First-principles data

When tetragonal NH$_{4}$VCl$_{4}$ [I4$_{1}$/a, #88] is calculated with r2SCAN+U+rVV10, the mean atomic volume is 18 A^3/atom. When orthorhombic FeBrF$_{2}$ [Immm, #71] is calculated with r2SCAN+U, the mean atomic volume is 19 A^3/atom. When hexagonal LaIr$_{3}$Si$_{2}$ [P6/mmm, #191] is calculated with r2SCAN, the mean atomic volume is 17 A^3/atom. We ran r2SCAN+rVV10 on tetragonal Na$_{2}$HgGeSe$_{4}$ [I$\bar{4}$, #82] and found that its mean atomic volume is 28 A^3/atom. When tetragonal KMoOCl$_{4}$ [P4, #75] is calculated with r2SCAN+U+rVV10, the mean atomic volume is 25 A^3/atom. We ran r2SCAN on orthorhombic Rb$_{2}$MnAs$_{2}$ [Ibam, #72] and found that its mean atomic volume is 33 A^3/atom. When rhombohedral B$_{2}$SeS [R3m, #160] is calculated with r2SCAN, the mean atomic volume is 16 A^3/atom. We ran r2SCAN+U on triclinic BaSr$_{3}$Co$_{4}$O$_{12}$ [P$\bar{1}$, #2] and found that its mean atomic volume is 12 A^3/atom.